PBEsol predicts that a neutral P vacancy in Ta2BP (space group P63/mmc) (32-atom cell) has an electronic density of states near the Fermi level (within about 0.4 eV) of 0.280 states/eV per atom. PBEsol predicts that neutral Al on the Pt site (8-fold site) in Y₂TiPt₃Al₄ (space group P4̄m2) (30 atoms/cell) has an electronic density of states near the Fermi level (within about 0.4 eV) of 0.673 states/eV per atom. PBEsol gives a neutral Rh-on-Pt antisite in Rh5Pt (space group P-62m) (36-atom cell) an electronic density of states near the Fermi level (within about 0.4 eV) of 1.689 states/eV per atom. HSE06 predicts that Hf₂S (space group P6₃/mmc) has an electronic density of states near the Fermi level (within about 0.4 eV) of 0.335 states/eV per atom. TM predicts that neutral interstitial Sr in Sr₃RhN₃ (space group P6₃/m) (28 atoms/cell) has an electronic density of states near the Fermi level (within about 0.4 eV) of 0.615 states/eV per atom. TM predicts that MgLa₂Ga₂ (space group P4/mbm) has an electronic density of states near the Fermi level (within about 0.4 eV) of 1.077 states/eV per atom. HSE06 predicts that a neutral In-on-Al antisite (site 5 of 5) in In3Al5N7P (space group P3m1) (48-atom cell) has an electronic density of states near the Fermi level (within about 0.4 eV) of 0.085 states/eV per atom. PBEsol gives substitutional Cu on the Pt site in HfRuPtSi₂ (space group I4̄m2) (1/5 substitution) an electronic density of states near the Fermi level (within about 0.4 eV) of 0.404 states/eV per atom. GAM predicts that a substitutional Pb dopant (12-fold site) in W (space group Pm3̄n) (1/32 substitution) has an electronic density of states near the Fermi level (within about 0.4 eV) of 0.535 states/eV per atom. PBEsol gives substitutional Ge on the Pd site in L12 PdCu₃ (space group Pm3̄m) (1/8 substitution) an electronic density of states near the Fermi level (within about 0.4 eV) of 0.322 states/eV per atom. PBEsol predicts that neutral Ge on the Si site in Ti₂SiGe₃ (space group C222) (36 atoms/cell) has an electronic density of states near the Fermi level (within about 0.4 eV) of 0.385 states/eV per atom. r²SCAN predicts that substitutional Al on the Si site in Mn₂FeSi (space group I4/mmm) (1/8 substitution) (remark: doubtful) has an electronic density of states near the Fermi level (within about 0.4 eV) of 0.627 states/eV per atom, a spin polarization near the Fermi level of 78.01 %, a total magnetic moment per cell of 15.43 Bohr magnetons and a maximum local spin moment of 3.028 Bohr magnetons.